Calculated properties

antipolar orthorhombic (Pbca) ZrO2, clamped to the polar phase's (111) plane at -3% biaxial strain, in its own lowest orientation by r2SCAN+rVV10 -> effective coordination number of Zr 6.8, average bond distance of Zr to its bonded neighbors 2.127 angstrom, effective coordination number of O 3.4, average bond distance of O to its bonded neighbors 2.126 angstrom